First-principles data

Within GGA-PBEsol, a (110) surface slab of CuNiY (~9 Å thick, indexed on the ordered crystal's axes, outermost Cu replaced by Au) is found to have a work function of 3.67 eV.

Within r²SCAN+rVV10, the (1 0 0) facet of AlCaGaZn$_2$ [Imm2] (slab thickness = 8.1 Å) is found to have a work function of 3.99 eV.

Within HSE12s, the (001) surface of AgZn4 [C2/m] (16.5 Å film) is found to have a work function of 4.04 eV.

Within HISS, the (110) surface of NiSe2 [I41/amd] (9.7 Å film) is found to have a work function of 5.48 eV.

Within N12, the (1 1 0) facet of GeNiV [P2$_1$/m] (slab thickness = 11.3 Å) is found to have a work function of 3.82 eV.

Within HSE, the (110) surface of Hf3ZrC4 [P4/mmm] (4.6 Å film) (remark: doubtful) is found to have a work function of 3.02 eV.

A (111) film of IrRh3 (about 11 Å thick) was studied in LDA, where its work function equals 5.63 eV.

The (0 1 0) facet of Bi$_2$Ti [Fddd] (slab thickness = 7.6 Å) was studied in r²SCAN, where its work function equals 4.14 eV.

Within HSE, the (1 0 0) facet of La$_2$Mn$_2$O$_3$Se$_2$ [I4/mmm] (slab thickness = 8.1 Å) (remark: not the ground state) is found to have a work function of 3.42 eV.

The (1 1 0) facet of AlC$_2$Hf [P4/mmm] (slab thickness = 13.5 Å) was studied in r²SCAN+SOC, where its work function equals 4.32 eV.

The (11$\bar{2}$0) facet of Cd$_2$Th [P6/mmm] (slab thickness = 12.5 Å) was studied in BEEF-vdW, where its work function equals 4.07 eV.

Within HISS, a (001) film of Li2CuSn2 (about 10 Å thick) is found to have a work function of 3.99 eV.

Within optB88-vdW, the (0 1 0) facet of RuSiTa [Pnma] (slab thickness = 3.8 Å) is found to have a work function of 4.66 eV.

Within r²SCAN, the (1 1 0) facet of C$_3$Si$_2$Ta [Cmc2$_1$] (slab thickness = 14.8 Å) is found to have a work function of 3.47 eV.

Within HISS, the (100) surface of Sr2CuO2ClI [I4mm] (7.9 Å film) is found to have a work function of 4.66 eV.

The (10$\bar{1}$0) facet of IrNaS$_2$ [P$\bar{3}$m1] (slab thickness = 9.4 Å) was studied in GGA-PBEsol, where its work function equals 4.49 eV.

Within r²SCAN+D3(BJ)-ATM, the (1 1 0) facet of Hf$_5$MoRu$_4$ [P4/mmm] (slab thickness = 6.8 Å) is found to have a work function of 4.45 eV.

Within HSEsol, a (111) surface slab of SrTl$_3$ (about 8 Å thick, with lanthanum in place of the outermost strontium) is found to have a work function of 3.51 eV.

The (1 1 0) facet of CuMgNiY [F$\bar{4}$3m] (slab thickness = 9.2 Å) was studied in r²SCAN, where its work function equals 3.03 eV.

Within HSE, the (1 1 0) facet of N$_5$TaY$_4$ [I4] (slab thickness = 15.8 Å) is found to have a work function of 2.62 eV.

Within GGA-PBEsol, the (110) surface of ZrCu2Ga [Fm-3m] (4.3 Å film) is found to have a work function of 4.33 eV.

Within r²SCAN, the (10-10) surface of ZrCoGa [P-62m] (7.9 Å film) is found to have a work function of 4.06 eV.

Within PBEsol+D3, a (110) film of Ba2AuP (about 8 Å thick (on the ordered crystal's own axes), with Bi for the outermost P) (remark: doubtful) is found to have a work function of 3.11 eV.

Within r²SCAN, the (110) surface of Ag7In3 [C2/m] (8.1 Å film) is found to have a work function of 4.22 eV.